Calculated properties

compound & case & functional & remark & result \\
\hline
α-cristobalite SiO$_2$(101) slab terminated with OCH$_3$ at 4.9 groups/nm² & reaction OMe* + MoOCl4 → Cl* + MoOCl3(OMe), 1.63 nm² periodic slab model & HSE06-D3(BJ)//r2SCAN+rVV10 & r2SCAN+rVV10 missed its lab check on barriers & barrier height measured from the adsorbed state 1.40 eV; TS energy relative to separated reactants 0.65 eV \\
TiN(100) (clean surface) & reaction Mo(CO)6 → Mo(CO)5* + CO* at a full inhibitor layer of hexafluoroacetylacetone (enol) (bound by Hhfac → C5HO2F6* + ½ H2; 2.8 per nm²), less one molecule per cell,, 1.78 nm² periodic slab model & r2SCAN+rVV10 & its electronic state is in doubt & d$_{TS}$(Mo–C), reacting atoms 2.70 Å; d$_{TS}$(C–Ti), reacting atoms 2.88 Å \\